[PBEsol on rescaled r2SCAN geometries] Ir (iridium) (Fm-3m), cleavage along a (111) plane doped with Rh at Ir sites, Γ_Rh = 3.91 nm⁻² (1 per 4 primitive 2D cells), cell charge q = 0, cleaved between atomic planes spaced by 2.22 Å (remark: the same calculation in r2SCAN missed its lab check): change in relaxed work of separation per Rh atom (bulk-to-surface segregation energy, negative if embrittling) = -0.02 eV, relative change in relaxed work of separation with respect to the pure crystal = -0.2 %